Task: estimate the r²SCAN+rVV10//rev-vdW-DF2 result for the decomposition of surface-bound CH3CH(CH)NC(CH3)NCH(CH2)CH3 to surface-bound CH3CH(CH)NC(CH3)NCH(CH)CH3 and hydrogen adatom on Co(0001) (remark: not checked against measurements; its magnetic state may differ from rev-vdW-DF2's).
Answer: reaction energy for separately adsorbed reactants and products -0.40 eV

Task: estimate the optB88-vdW//r²SCAN+rVV10 result for the reaction HfCpCl3 → Hf(C5H5)Cl2* + Cl* (HfCpCl3 = trichloro(cyclopentadienyl)hafnium) on clean C54-TiSi2(001) (supercell area of 1.57 nm²) (remark: not checked against measurements; other bonds change too; the slab has a lower form).
Answer: reaction energy to the adsorbed products, relative to the separated reactants -3.15 eV

Q: What does RPBE//rev-vdW-DF2 give for the surface reaction between MoOCl4* and Si(CH3)3* giving MoOCl3* and SiCl(CH3)3* on molybdenum (110) (remark: this method puts whole depositions too far uphill)?
A: The reaction energy for separately adsorbed reactants and products is 0.14 eV.

Task: estimate the r²SCAN+rVV10 result for the reaction O-H* + Hf(NMe2)4 → O-Hf(NMe2)3* + HNMe2 (Hf(NMe2)4 = tetrakis(dimethylamido)hafnium) at a full inhibitor layer of aniline (bound by aniline + OH* → C6H6N* + H2O; 2.7 per nm²), less one molecule per cell, on a-TiO2 (4.1 OH/nm²) (supercell area of 1.46 nm²) (remark: not checked against measurements; one patch of a glass that a learned potential made).
Answer: reaction energy to the adsorbed products, relative to the separated reactants -3.20 eV

Q: What does rev-vdW-DF2 give for the reaction cyclo[C(CH2CH3)CH2CH2CH2CH2]* → cyclo[C(CH2CH3)CH2CH2CH2CH]* + H* on Ni/Si-terminated NiSi(010) (axes b < a < c) (remark: not checked against measurements)?
A: The reaction energy for separately adsorbed reactants and products is -0.60 eV.

Task: estimate the r²SCAN+rVV10 result for the reaction HfCp(OMe)3 → Hf(C5H5)(OMe)2* + OMe* (HfCp(OMe)3 = (cyclopentadienyl)trimethoxohafnium) on a-HfO2 (6.7 OH/nm²) (supercell area of 1.19 nm²) (remark: not checked against measurements; one patch of a glass that a learned potential made).
Answer: reaction energy to the adsorbed products, relative to the separated reactants -2.40 eV

Q: What does HSE06-D3(BJ)//r²SCAN+rVV10 give for the reaction O-H* + HfCp(NMe2)3 → O-Hf(NMe2)3* + CpH (HfCp(NMe2)3 = (cyclopentadienyl)tris(dimethylamido)hafnium) on methylated amorphous SiO2 with 2.8 Si-CH3/nm² and 1.4 OH/nm² (model of SiOCH) (supercell area of 1.45 nm²) (remark: not checked against measurements; one patch of a glass that a learned potential made; the slab may have a lower form)?
A: The reaction energy to the fully separated products, referenced to the separated reactants is -0.91 eV.

Task: estimate the rev-vdW-DF2 result for the step in which adsorbed CCHO and adsorbed O react to give adsorbed CCO and adsorbed OH on Ir(211) (remark: not checked against measurements).
Answer: reaction energy for separately adsorbed reactants and products 0.08 eV